Computed values

Al$_{3}$F$_{11}$ (C2/c, #15) by r²SCAN -> magnetization M 0.00 μ_B/atom
HfMoSi$_{2}$ (Pbam, #55) by r²SCAN -> volume per atom 15.9 Å³/atom
Sc$_{2}$WO$_{6}$ (P4$_{2}$/mnm, #136) by r2SCAN+U -> calculated E$_{g}$^dir 2.99 eV
CdMnSn2O7 (Cmcm) by r²SCAN -> calculated energy band gap 1.54 eV
Sr$_{9}$Ag$_{3}$Ir$_{8}$O$_{36}$ (R3, #146) by r²SCAN -> magnetization M 0.05 μ_B/atom
Dy2MgHfO6 (P21/c) by DD-RSH-CAM (remark: 4f levels left out) -> calculated energy by which the lowest direct gap exceeds the band gap with the DD-RSH-CAM functional 0.25 eV
triclinic BeHPO4·H2O (P1, No. 1) by r2SCAN+rVV10 -> magnetization M 0.00 μ_B/atom
rhombohedral Rb3ScTeO6 (R-3c, No. 167) by r²SCAN -> enthalpy of formation -2.08 eV atom⁻¹
CsTa68S8 (Cmmm) by r²SCAN -> elongation of the equilibrium crystal habit 1, flatness of the equilibrium crystal habit 21.07, proportion of the equilibrium particle surface occupied by the dominant facet type 91 %, weighted surface energy of the Wulff shape 0.28 J/m^2, sphericity of the Wulff shape 0.29
FeInV$_{2}$O$_{8}$ (C2/m, #12) by r2SCAN+U -> magnetization M 0.00 μ_B/atom
Ag$_{2}$Te$_{2}$Se (1 1 $\bar{1}$) surface (R$\bar{3}$m, #166) by r2SCAN+rVV10 -> surface energy 0.45 J/m^2
Ta$_{8}$C$_{7}$ (1 0 0) surface (Fm$\bar{3}$m, #225), slab: large by the study of adsorption in BEEF-vdW (on RPBE's structures) -> BEEF-vdW ensemble uncertainty in the O adsorption energy 0.38 eV